bilayer of WSiGeN4 (N-Si-N-W-N-Ge-N from the bottom) midway between AbBcBbA BcCaCcB and AbBcBbA CaAbAaC stacking, stacking sequence read from the bottom up, capital letters denote anions
functional: optB86b-vdW
remark: not checked against measurements
ΔE relative to AbBcBbA BcCaCcB stacking: 10.45 meV per unit cell
distance from the top atomic plane of the lower layer to the bottom atomic plane of the upper layer: 3.019 Å
electrostatic potential jump from the vacuum below to the vacuum above: -1007.4 mV